Computed values

the strontium silver gallium germanide SrAg₂GaGe [Imm2] was studied in PET-MAD-S 1.6 (machine-learned potential), where its lowest optical phonon at the zone centre (negative if imaginary) equals 59.34 cm⁻¹. the Ag-In compound Ag₄In [C2/m] was studied in DFT (PBEsol), where its longitudinal speed of sound in a polycrystal equals 3.692 km/s, its transverse speed of sound in a polycrystal equals 1.559 km/s and its elastic Debye temperature equals 202.1 K. LiAgS [Cmme] was studied in MGGAC, where its hole mass (harmonic mean over directions) equals 0.543 m_e. Within DFT (PBEsol), Nb₂V₂CN₃ [Pm] is found to have an elastic Debye temperature of 693.7 K. Within DFT (PBEsol), the magnesium mercury zinc selenide Mg₂HgZn₅Se₈ [P3m1] is found to have a volume of 24.0 Å³ per atom. Within HISS, the Ta-W-Ru compound TaW₃Ru₂ [Cmmm] (fixed TaW₃Ag₂ cell) is found to have a density of states within about 0.2 eV of the Fermi level of 0.657 states/eV per atom. Within HSE06 hybrid DFT, HfTaPdSb3 [I212121] is found to have a volume of 21.0 Å³ per atom. Pb2MgSnSe4 [P2/m] was studied in r2SCAN+rVV10+SOC, where its volume equals 26.2 Å³ per atom.